{"compound": "K3Gd(C2O4)3·3H2O", "space_group": "P-1", "method": "r²SCAN+rVV10", "magnetic moment [μB per atom]": 0.23}
{"compound": "Cs2PbMnBr6", "space_group": "P-3m1", "method": "r²SCAN+U+rVV10", "magnetic moment [μB per atom]": 0.00}
{"compound": "KCoTaS3", "space_group": "P21/m", "method": "DFT-r2SCAN", "magnetic moment [μB per atom]": 0.20}
{"compound": "La3Sn", "space_group": "I4/mmm", "method": "DFT-r2SCAN", "magnetic moment [μB per atom]": 0.00}
{"compound": "SnTaS4", "space_group": "C2/m", "method": "r²SCAN+rVV10", "magnetic moment [μB per atom]": 0.00}
{"compound": "PdPuS2", "space_group": "P21/c", "method": "DFT-r2SCAN", "magnetic moment [μB per atom]": 0.00}
{"compound": "ZrMoMn4", "space_group": "F-43m", "method": "DFT-r2SCAN", "magnetic moment [μB per atom]": 0.00}
{"compound": "SrCuNpO5", "space_group": "P-1", "method": "DFT-r2SCAN", "magnetic moment [μB per atom]": 0.00}
{"compound": "La5SiBi2", "space_group": "Pnma", "method": "r²SCAN+rVV10", "magnetic moment [μB per atom]": 0.00}
{"compound": "ZrTa2Ru3", "space_group": "P4/mmm", "method": "DFT-r2SCAN", "magnetic moment [μB per atom]": 0.00}
{"compound": "Zr5CoAu2", "space_group": "Pbam", "method": "DFT-r2SCAN", "magnetic moment [μB per atom]": 0.00}
{"compound": "CrCo2Zn", "space_group": "P4/mmm", "method": "DFT-r2SCAN", "magnetic moment [μB per atom]": 0.00}
{"compound": "Ag2Ni2O5", "space_group": "Fmmm", "method": "r²SCAN+U", "magnetic moment [μB per atom]": 0.00}
{"compound": "CsRbGd2Te4", "space_group": "P-6m2", "method": "r²SCAN+rVV10", "magnetic moment [μB per atom]": 0.00}
{"compound": "LaFe2SnO6", "space_group": "P1", "method": "r²SCAN+U", "magnetic moment [μB per atom]": 0.10}
{"compound": "V8Al3", "space_group": "C2/m", "method": "DFT-r2SCAN", "magnetic moment [μB per atom]": 0.00}